Simulation summary

CdTlAsCl₆ [P312] by r2SCAN+rVV10 => zz component of the Tl electric-field-gradient tensor in its principal axis system -3.62 ×10²¹ V/m², (V_xx − V_yy)/V_zz at the Tl site 0.00, zz component of the Cd electric-field-gradient tensor in its principal axis system 0.97 ×10²¹ V/m², (V_xx − V_yy)/V_zz at the Cd site 0.00, zz component of the As electric-field-gradient tensor in its principal axis system 0.26 ×10²¹ V/m², (V_xx − V_yy)/V_zz at the As site 0.00
Lu₂BaSe₄ [Pnma] by r2SCAN+rVV10 shifted to the HSE06 gap => RI (long-wavelength limit) 2.50, high-frequency relative permittivity 6.25, n(589 nm) 2.66, optical birefringence (λ → ∞) 0.052, 589 nm birefringence 0.073, direct-transition absorption onset at α = 1 × 10⁴ cm⁻¹ 3.00 eV
In₂AgNi₂ [P4/mbm] by r²SCAN => absorption cross section per unit volume of a small sphere in water from 400 to 700 nm 15 μm²/μm³, absorption cross section per unit volume of a small sphere in water from 700 to 1350 nm 6.9 μm²/μm³
Zn₂IrSr₂ [C2/m] by r²SCAN => average volume of strontium atoms by Bader partitioning 21.3 Å3, average volume of iridium atoms by Bader partitioning 33.8 Å3, average volume of zinc atoms by Bader partitioning 27.2 Å3